## the gas-phase dissociation SiH3(OSiMe3) → SiH2(OSiMe3) + H
PBE0-D3(BJ)//ωB97X-D3(BJ) results
remark: not checked against measurements
bond dissociation energy (BDE) at 0 K: 3.73 eV

## unmodified tungsten (110), ordered monolayer of the phosphonic acid C12H27O3P (R-PO(OH)2 → RPO3* + H2, R = dodecyl)
BEEF-vdW on rev-vdW-DF2 geometries results
remark: not checked against measurements; a small difference, which magnifies errors
reaction energy ΔE_r per molecule inserted into the monolayer (from 3.54 to 4.04 molecules/nm², negative if downhill): -3.9 eV
reaction energy ΔE_r per molecule inserted into the monolayer (from 4.04 to 4.72 molecules/nm², negative if downhill): -3.3 eV

## amorphous In-Ga-Zn oxide (In:Ga:Zn = 3:1:2), O atom (bonded to 2 In and 1 Zn; to 3 In and 1 Zn without the defect; 2.55 Å from the defect) at an O vacancy holding one H (charge +1; as H on metal; the missing O was bonded to 1 In, 1 Ga and 2 Zn; nearest metals Ga at 1.7 Å, In at 2.2 Å, Zn at 2.9 Å, Zn at 3.0 Å and Zn at 3.0 Å)
HSE06 on r2SCAN geometries results
remark: such values missed their lab check; a learned potential made the glass; includes a lasting rearrangement of the glass; the sign means little, as η is near 1
¹⁷O quadrupole coupling constant (C_Q): 4.79 MHz

## gas-phase reaction [Zn(NCO)2]2 → 2 Zn(NCO)2
a collision-limit estimate on ωB97M(2)//PBE0-D3(BJ) results
remark: not checked against measurements
common logarithm of an upper bound on the high-pressure-limit rate constant in s⁻¹ at 200 °C: 5.5
common logarithm of an upper bound on the high-pressure-limit rate constant in s⁻¹ at 300 °C: 7.8
common logarithm of an upper bound on the high-pressure-limit rate constant in s⁻¹ at 400 °C: 9.5

## surface step SiH3OC(CF3)(CHC(CF3)(O))* → SiH2OC(CF3)(CHC(CF3)(O))* + H* on the Ir(111) surface
RPBE//rev-vdW-DF2 results
remark: not checked against measurements; a pose with a barely broken bond is lower
ΔE_r (each adsorbed species calculated separately): -1.05 eV

## sapphire (Al2O3), C_O, charge +2, C1 symmetry, atom: the defect's C, with 2 O and 3 Al as neighbours
DFT (r2SCAN) results
largest eigenvalue of the on-site force-constant matrix (all other atoms held fixed): 29.8 eV/Å²
self-force constant along the middle principal axis with the rest of the lattice frozen: 21.1 eV/Å²
on-site IFC (softest axis, other atoms fixed): 14.5 eV/Å²

## As-doped 3C-SiC (F-43m, 7.6×10²⁰ cm⁻³, 1.56% of Si sites substituted), periodic array of neutral dopants, at the undoped r2SCAN lattice, no spin-orbit coupling
DFT (r2SCAN) results
remark: not checked against measurements
number of free electrons per dopant atom: 1

## reaction Si(NH2)4 + H2O → NH3 + Si(OH)(NH2)3 in aqueous solution, undissociated molecules at 1 mol/L in pure water, no explicit solvent
ωB97M-V/C-PCM//B3LYP-D4 results
remark: checked against only a few measurements
G(products) − G(reactants) at 25 °C: -54.9 kJ/mol

## gas-phase dissociative ionization e⁻ + ZnCpEt → ZnCp + C2H5⁺ + 2 e⁻
r2SCAN-D4//ωB97X-D3(BJ) results
remark: not checked against measurements
thermodynamic threshold (T = 0 K): 10.88 eV

## OH/NH-covered β-Si3N4(0001), with 6.0 OH nm⁻² and 6.0 NH nm⁻², reaction O-[C3H9Si]* + Hf(NMe2)4 → O-Hf(NMe2)3* + [C3H9Si]NMe2 (Hf(NMe2)4 = tetrakis(dimethylamido)hafnium) at a full inhibitor layer of (dimethylamino)trimethylsilane (bound by SiMe3(NMe2) + H* → SiC3H9* + C2H7N; 2.0 per nm²), less one molecule per cell,, 1.50 nm² cell
r2SCAN+rVV10 results
remark: not checked against measurements; an unconfirmed saddle; the slab has a lower form
apparent activation energy relative to the separated reactants: 1.18 eV
E_TS − E_IS, with the adsorbed state as initial state (IS): 2.55 eV

## Zr3Au2Al intermetallic (space group Fd-3m), r2SCAN structure
PBEsol + Boltzmann transport with a constant mean free path results
remark: not checked against measurements
transverse Lorentz-force magnetoresistance Δρ/ρ (mean over three axes, B × MFP = 100 T nm): 7.3 %
transverse Lorentz-force magnetoresistance Δρ/ρ (mean over three axes, B × MFP = 1000 T nm): 130 %
longitudinal orbital MR ratio [ρ(B) − ρ(0)]/ρ(0) at Bℓ = 100 T nm, three-axis mean: 4.6 %
longitudinal orbital MR ratio [ρ(B) − ρ(0)]/ρ(0) at Bℓ = 1000 T nm, three-axis mean: 57 %

## non-crystalline In–Ga–Zn oxide with [In]:[Ga]:[Zn] = 1:4:1, O atom (neighbours Ga at 1.81 Å (which has 3 O), Ga at 1.92 Å (6 O), Ga at 1.94 Å (5 O); 3.24 Å from the defect) at an O vacancy (charge +1; the missing O was bonded to 1 In, 2 Ga and 1 Zn; nearest metals Ga at 1.7 Å, Zn at 2.0 Å, Ga at 2.3 Å, In at 2.4 Å and Ga at 3.5 Å)
HSE06 on r2SCAN geometries results
remark: not checked against measurements; a learned potential made the glass; this form is never the stable one in HSE06
one-third of the trace of the ¹⁷O hyperfine tensor: -26.4 MHz
¹⁷O hyperfine coupling A_xx (smallest-magnitude principal value): -17.0 MHz
¹⁷O hyperfine principal value (intermediate in magnitude): -17.5 MHz
largest-magnitude principal value of the ¹⁷O hyperfine tensor: -44.7 MHz